DFT results

[detailed balance with unit sticking on r2SCAN+rVV10//rev-vdW-DF2] CH2CHNCCH2 adsorbed on Co/Si-terminated CoSi2(110) (remark: the same calculation in rev-vdW-DF2 missed its lab check on binding energies; the surface itself rearranges): lg(k_des/s⁻¹) at T = 200 °C = -15.2, lg(k_des/s⁻¹) at T = 300 °C = -8.9, lg(k_des/s⁻¹) at T = 400 °C = -4.6
[DFT (r2SCAN)] amorphous phase of In-Ga-Zn-O with 1:4:1 cation stoichiometry, O atom (bonded to 3 Ga; 3.68 Å from the defect) at interstitial H (charge +1; as a hydroxyl; nearest metals Zn at 2.4 Å, Ga at 2.6 Å, In at 2.7 Å, Ga at 2.9 Å and Ga at 3.3 Å) (remark: not checked against measurements; a learned potential made the glass; without the cell's charged background, about 0.2 eV higher per unit of positive charge; with the core hole its sign may differ): ΔE_B(O 1s, initial state) with respect to the pristine-film O average = -0.05 eV, initial-state O 1s core-level shift (CLS) from the same atom's binding energy in the pristine structure = -0.02 eV
[DFT (r2SCAN)] O interstitial close to the Si(001)/HfO2 interface, 0.6 Å into the Si from interface 2, the lower (001) face of Si against HfO2, bonded to 2 Si at charge 0, bonded to 1 Hf + 1 Si at charge -2, Fermi level at the VBM of Si, against O2 molecules (remark: one site in one model; its rebonding leaves an atom further out short of a bond; its depth differs with its charge; not checked against measurements): formation energy (q = -2) = -1.76 eV
[DFT (r2SCAN)] zinc blende Si0.5Ge0.5, silver on the silicon site, ordered-alloy cell, N↑ − N↓ equivalent to 2 μB with defect charge +1 and 1 μB with defect charge 0 (remark: the spin is unsure; such values missed their lab check): emission FWHM at 0 K for electron capture in charge state +1 = 0.03 eV
[DFT (r2SCAN)] α-quartz GeO2 (space group P3121, #152), interstitial potassium, in the energetically most favorable arrangement on its migration route (remark: not checked against measurements): lowest principal value of the defect elastic dipole, q = +1, Fermi energy at the valence-band maximum (expansion positive) = 2.5 eV, middle eigenvalue of the elastic dipole tensor, charge state +1, E_F at the valence band maximum (positive for lattice expansion) = 5.8 eV, largest principal value of the elastic dipole tensor in charge state +1 with the Fermi level at the VBM (positive for lattice expansion) = 14.7 eV
[LAK with a full core hole on r2SCAN geometries] amorphous indium-zinc oxide (1:5 In:Zn), O atom (neighbours Zn at 1.90 Å (which has 3 O), Zn at 1.92 Å (4 O), Zn at 2.01 Å (4 O), Zn at 2.04 Å (4 O); 2.4 Å from the defect) at an O vacancy (charge +2; the missing O was bonded to 4 Zn; nearest metals Zn at 1.9 Å, Zn at 2.3 Å, Zn at 2.3 Å, Zn at 2.6 Å and Zn at 3.1 Å), broadened by 1 eV, energy scale aligned to the experimental peak of ZnO (remark: not checked against measurements; a learned potential made the glass): σ_peak (O K-edge absorption, 1st of 3 peaks) = 0.89 Mb, cross section at the 2nd of 3 maxima in the O K-edge NEXAFS = 0.73 Mb, O K-edge absorption cross section at the 3rd of 3 peaks = 0.55 Mb
[HSE06 ΔSCF] Si4O5N2/Si(001) interface, O atom (bonded to 2 Si at 1.61 to 1.65 Å with an angle of 153°; 2.4 Å from the defect's centre; 0.3 Å into the amorphous Si4O5N2 from the interface) at interstitial H (charge -1; 1.0 Å into the Si from the interface) in a stack (remark: atoms' shifts narrowly missed their lab check; one small model of the interface; a bond of the stack has broken): XPS binding-energy shift of O 1s from the same atom's defect-free value = -0.44 eV
[hybrid DFT (HSE06)] GaN, complex formed by calcium on the gallium site and aluminum on the gallium site, charge 0, spin 1/2, about C1 symmetry, nucleus: N with 4 Ga at 1.92 to 1.96 Å, 2.89 Å from the atom with the most spin: a_iso(¹⁴N) = 3.97 MHz, ¹⁴N dipolar HFCC A_dip (A∥ = A_iso + 2A_dip) = 3.43 MHz, ¹⁴N nuclear quadrupole coupling constant = 0.26 MHz, asymmetry parameter η = 0.42, Voronoi atomic spin population ρ = 0.060 electrons, spin-up minus spin-down s occupation in the atom's PAW sphere = 0.002 electrons
[rev-vdW-DF2] NbBr5 adsorbed on Si-terminated NbSi2(10-12) precovered with 7.8 Cl per nm², 1.53 nm² cell (remark: this method missed its lab check on clean surfaces; the surface itself rearranges; an adsorbed state may be short-lived; it may split as it lands; the layer has a lower arrangement that the search missed; it binds differently on the clean surface): coverage-induced change in adsorption energy from the clean surface (positive if weaker) = 2.40 eV
[HSE06 on r2SCAN geometries] SnO2 (P42/mnm) doped on the Sn site at an atomic ratio V/(V+Sn) of 4.17% (1.1×10²¹ cm⁻³), periodic dopants in charge state q = 0, undoped lattice parameters from r2SCAN, w/o SOC (remark: not checked against measurements; other states lie between the host-like edges): calculated dopant-induced band-gap change ΔE_g between host-derived band edges = 0.072 eV, calculated HOMO–LUMO gap of the doped supercell over the sampled k-points = 2.828 eV
[RPBE//r2SCAN+rVV10] pristine GaP(110) surface, etch step CF4(g) → CF3 (near the surface, with no covalent bond to it) + F (on 1 Ga) (CF4 breaking its C-F bond), 1.25 nm^2 surface supercell (remark: not checked against measurements): E_ads before reaction (negative = bound) = 0.17 eV, reaction energy of the same dissociation from separated reactants to the lowest-energy product found (bonding may differ from the equation) = -0.03 eV
[harmonic transition-state theory on RPBE//rev-vdW-DF2] the reaction Mo((CH3)3CN)2Cl2* → Mo((CH3)3CN)Cl2* + (CH3)3CN* on Mo(110) precovered with 6.8 Cl per nm², 1.75 nm² cell (remark: a ligand has nearly left the adsorbed molecule; may be too fast, as any rise to the separated fragments isn't counted; the reactant is unbound in this method, so this means little): log10 k_fwd (s⁻¹) at 200 °C = 1.7, log10 k_fwd (s⁻¹) at 300 °C = 3.6, log10 k_fwd (s⁻¹) at 400 °C = 4.9
[ωB97M(2) with measured sublimation enthalpies] the reaction CuI(g) → Cu(s) + 1/2 I2(g) (remark: the same calculation in ωB97M-V missed its lab check): ΔH_rxn(298 K) = -1.34 eV
[optB88-vdW//rev-vdW-DF2] the reaction H2O* → OH* + H* on Si-terminated IrSi(011) (axes b < a < c) precovered with 15.3 Si per nm², 1.57 nm² cell (remark: the same calculation in rev-vdW-DF2 missed its lab check on clean surfaces' barriers; the layer is metastable): TS energy vs. gas-phase reactant = -0.22 eV, difference in gas-referenced transition-state energy between the covered and clean surfaces (covered − clean) = 0.21 eV
[RPBE//r2SCAN+rVV10] H-covered Ge(001)-2×1, reaction Si3H8(g) + H* → Si2H5* + SiH4(g) (exchange with a surface group; the molecule's Si atom gives one of its own H atoms to the leaving group, and takes the surface's) at a surface Sn atom next to Ge, periodic surface cell, 2.56 nm² (remark: not checked against measurements): E_ads before reaction (negative = bound) = 0.43 eV, E(separated products) − E(separated reactants) = -0.32 eV, reaction energy excluding product desorption (separated reactants to adsorbed products) = -0.11 eV, energy required to desorb the gaseous product = -0.21 eV
[HSE06 on r2SCAN+rVV10 geometries] antiparallel bilayer of H-WTe2 on PtS2 in AbC BaB stacking, sites labeled bottom to top, uppercase for anions and lowercase for cations, strained to the same lattice parameter (remark: not checked against measurements): VBM at K relative to the vacuum level above = -4.988 eV, wavefunction weight on layer 1 from the bottom at the valence band edge E_v = 1 %, wavefunction weight on layer 2 from the bottom at the valence band edge E_v = 99 %, conduction band edge at a fraction 0.46 of the Γ→M path, referenced to the vacuum level above the slab = -4.221 eV, fraction of the CBM probability density in layer 1 from the bottom = 94 %, fraction of the CBM probability density in layer 2 from the bottom = 6 %